First-principles data

amorphous InGaZnO4 of low density (5.53 g/cm³), O atom (neighbours Ga at 1.88 Å (which has 4 O), In at 2.12 Å (5 O), In at 2.20 Å (6 O); 3.09 Å from the defect) at an O vacancy holding one H (charge -1; as H on metal; the missing O was bonded to 1 In and 2 Ga; nearest metals Ga at 1.6 Å, In at 2.3 Å, Ga at 2.6 Å, Zn at 3.5 Å and Ga at 3.5 Å); r²SCAN ΔSCF (remark: not checked against measurements; a learned potential made the glass; metals trap two of the electrons, and in HSE06 such forms are almost never as stable as charge +1; includes a lasting rearrangement of the glass; without the cell's charged background, about 0.2 eV higher per unit of positive charge); ΔBE(O 1s) relative to the O mean in the defect-free film -0.10 eV
H-terminated Si(001)-(2×1) with nonrebonded SB steps, reaction SiH4(g) + H* → SiH3* + H2(g) (exchange with a surface group; the molecule's Si atom gives one of its own H atoms to the leaving group, and takes the surface's) at a surface Si atom at a step's edge, lateral cell area of 4.73 nm²; ωB97M-V//r²SCAN+rVV10 with a CCSD(T) cluster correction (remark: not checked against measurements); adsorption energy prior to reaction, negative for binding -0.23 eV; energy of reaction between isolated reactants and isolated products -0.01 eV; energy of the adsorbed products relative to the separated reactants, before desorption -0.05 eV; desorption energy E_des (gaseous product) 0.04 eV
gaseous PtS⁻, anion of: platinum monosulfide; ωB97M-V//ωB97X-D3(BJ); lowest-energy spin multiplicity 2
platinum silicide (PtSi) in Pnma, no. 62, substitutional Cu on the Si site (Cu_Si); r²SCAN + defect scattering theory (remark: not checked against measurements; the crystal distorts easily, so it may depend on the cell); average residual resistivity per at.% over crystal directions, dilute limit 8.90 μΩ cm per at.%